crystal & space group & case & theory & electron work function [eV] \\
\hline
orthorhombic Pd3 Sb2 (010) & #72 & 21.7 Å thick & PBEsol & 4.52 \\